Computed values

Task: estimate the GGA-PBEsol result for Bi solute at the Σ9(221)[1-10] STGB in fcc Au (0.77 nm² per solute atom) (remark: the same calculation in r2SCAN missed its lab check).
Answer: segregation energy at the most stable site, relative to a substitutional site in bulk Au (negative = favorable segregation) -0.60 eV